Calculations on barium-doped Hf0.5Zr0.5O2 in the polar Pca2_1 phase, Ba on 3.12% of cation sites with compensating V_O on 1.56% of O sites ((111) film, 0% epitaxial strain, one Zr16Hf15BaO63 SQS supercell) with r2SCAN+rVV10 yield an effective coordination number of oxygen of 3.3 and a mean bond length at O sites of 2.136 angstrom. With r2SCAN+rVV10, we obtain for polar orthorhombic Hf0.5Zr0.5O2 with Ti substituting for 6.25% of the cations (polar-phase (001) in-plane lattice, ε_∥ = +3%, this phase in its lowest-energy epitaxial orientation, single quasirandom Hf15Zr15Ti2O64 supercell) an effective coordination number of oxygen of 3.2 and a mean bond length at O sites of 2.124 angstrom. With r2SCAN+rVV10, we obtain for polar orthorhombic ZrO2 (space group Pca2_1) with 6.25% of the cations replaced by Al and 6.25% by Ta ((001) film, 0% epitaxial strain, one Zr28Al2Ta2O64 SQS supercell) an effective coordination number of oxygen of 3.3 and a mean bond length at O sites of 2.115 angstrom. With r2SCAN+rVV10, we obtain for polar orthorhombic (Pca21) ZrO2 with In on 6.25% of the cation sites and Nb on 6.25% of the cation sites (stress-free, one quasi-random Zr28In2Nb2O64 cell) an effective coordination number of oxygen of 3.4 and a mean bond length at O sites of 2.137 angstrom. With r2SCAN+rVV10, we obtain for calcium-doped Hf0.5Zr0.5O2 in the polar Pca2_1 phase, Ca on 3.12% of cation sites with compensating V_O on 1.56% of O sites ((001) film, -1% epitaxial strain, one Zr16Hf15CaO63 SQS supercell) an effective coordination number of oxygen of 3.4 and a mean bond length at O sites of 2.129 angstrom. Calculations on co-substituted antipolar Pbca-Hf0.5Zr0.5O2 with Ga at a cation fraction of 6.25% and F at an anion fraction of 3.12% (stress-free, Hf15Zr15Ga2O62F2 SQS supercell, one configuration) with r2SCAN+rVV10 yield an effective coordination number of oxygen of 3.4, a mean bond length at O sites of 2.129 angstrom, an effective coordination number of fluorine of 2.5 and a mean bond length at F sites of 2.185 angstrom. With r2SCAN+rVV10, we obtain for ZrO2 + 12.5 at.% Lu + 12.5 at.% Nb (cation basis), orthorhombic Pbca, antipolar (stress-free, Zr24Lu4Nb4O64 SQS supercell, one configuration) an effective coordination number of oxygen of 3.4 and a mean bond length at O sites of 2.136 angstrom. Calculations on (La, Nb)-codoped t-HfO2 (P42/nmc) with dopants on 6.25% and 6.25% of cation sites, respectively (stress-free, Hf28La2Nb2O64 SQS supercell, one configuration) with r2SCAN+rVV10 (remark: the tetragonal cell is distorted, and is tetragonal only on average) yield an effective coordination number of oxygen of 3.2 and a mean bond length at O sites of 2.129 angstrom.